{"formula": "MgO", "case": "substitutional cadmium impurity at the magnesium site, charge +1, spin 1/2, about D2h symmetry, nucleus: Mg with 6 O at 2.06 to 2.15 Å, 2.15 Å from the atom with the most spin, mean of 4 alike", "xc": "r2SCAN on HSE06 geometries", "remark": "the isotropic part lacks core polarization", "A_iso(²⁵Mg) [MHz]": 1.02, "anisotropic ²⁵Mg hyperfine coupling constant b (A∥ = a + 2b) [MHz]": 0.05}